Simulation summary

- [Ti(C4H5O6)(OH)2(H2O)2]+ in water, distorted octahedral, singlet, ligand bound by 1 alcohol O and 1 alcohol OH, protonated at carboxyl O ×2 and coordinated alcohol O; ligand, in any protonation state: L-tartrate: ωB97M-V/SMD//B3LYP-D4 with no outer waters HOMO energy -10.646 eV, LUMO energy (may be a diffuse state) 0.179 eV, continuum solvation energy -361.2 kJ/mol, dipole moment (about the center of mass) 12.24 D
- aqueous-phase [Zn(C5H7O2)2(H2O)2], octahedral, singlet, ligand bound by 4 carbonyl O; ligand, in any protonation state: acetylacetonate: ωB97M-V/SMD//B3LYP-D4 with no outer waters HOMO energy -8.640 eV, LUMO energy (may be a diffuse state) 0.643 eV, continuum solvation energy -89.6 kJ/mol, dipole moment 5.48 D
- [Mn(C3H4N2)2(H2O)4]²⁺ complex in water, octahedral, sextet, ligand bound by 2 ring N, protonated at ring N ×2; ligand, in any protonation state: imidazole: ωB97M-V/SMD//B3LYP-D4 with no outer waters HOMO energy -9.149 eV, LUMO energy (may be a diffuse state) 0.432 eV, continuum solvation energy -729.1 kJ/mol, dipole moment (about the center of mass) 6.03 D
- aqueous-phase [Sn(C2H4NO2)(OH)(H2O)], distorted seesaw, singlet, ligand bound by 1 amine N and 1 carboxyl O; ligand, in any protonation state: glycinate: ωB97M-V/SMD//B3LYP-D4 with no outer waters HOMO energy -9.016 eV, LUMO energy (may be a diffuse state) 0.755 eV, continuum solvation energy -154.2 kJ/mol, dipole moment 15.64 D
- [Sb(C3H2O4)(OH)4]− in water, octahedral, singlet, ligand bound by 2 carboxyl O; ligand, in any protonation state: malonate: ωB97M-V/SMD//B3LYP-D4 with no outer waters HOMO energy -10.264 eV, LUMO energy (may be a diffuse state) 0.279 eV, continuum solvation energy -280.9 kJ/mol, dipole moment (about the center of mass) 7.51 D
- [Mn(SO4)(OH)(H2O)4]− in water, distorted octahedral, sextet, ligand bound by 1 sulfuryl O; ligand, in any protonation state: sulfate: ωB97M-V/SMD//B3LYP-D4 with no outer waters HOMO energy -8.720 eV, LUMO energy (may be a diffuse state) 0.602 eV, continuum solvation energy -411.8 kJ/mol, dipole moment (about the center of mass) 19.36 D
- [GaF3(OH)(H2O)]− in water, trigonal-bipyramidal geometry, singlet state: ωB97M-V/SMD//B3LYP-D4 with no outer waters HOMO energy -10.891 eV, LUMO energy (may be a diffuse state) 0.582 eV, continuum solvation energy -302.1 kJ/mol, dipole moment (about the center of mass) 9.22 D
- aqueous [Sn(C10H12N2O8)]²⁻, roughly trigonal prismatic, singlet, ligand bound by 2 amine N and 4 carboxyl O; ligand, in any protonation state: ethylenediaminetetraacetate: ωB97M-V/SMD//B3LYP-D4 with no outer waters HOMO energy -8.214 eV, LUMO energy (may be a diffuse state) 0.890 eV, continuum solvation energy -750.4 kJ/mol, dipole moment (about the center of mass) 12.49 D
- aqueous [Mg(C2H3O2)(OH)(H2O)4], octahedral, singlet, ligand bound by 1 carboxyl O; ligand, in any protonation state: acetate: ωB97M-V/SMD//B3LYP-D4 with no outer waters HOMO energy -9.830 eV, LUMO energy (may be a diffuse state) 0.598 eV, continuum solvation energy -151.5 kJ/mol, dipole moment 5.15 D
- aqueous-phase [WO(C2O4)(OH)(H2O)2], distorted octahedral, doublet, ligand bound by 2 carboxyl O; ligand, in any protonation state: oxalate: ωB97M-V/SMD//B3LYP-D4 with no outer waters HOMO energy -8.519 eV, LUMO energy (may be a diffuse state) 0.046 eV, continuum solvation energy -215.8 kJ/mol, dipole moment 18.65 D